Simulation summary

We ran GGA-PBE on a neutral Ni-on-Na antisite (site 2 of 2) in Na2NiTiO4 in P2/m (32-atom cell, from the pure elements) (remark: doubtful: the cell's symmetry or starting geometry may have kept it from a lower structure) and found that its E_f is 3.92 eV.

We ran PET-OMat-S (machine-learned potential) on TiTaCo2Si2 in Pmn21, orthorhombic and found that its V/N is 13.2 Å3/atom.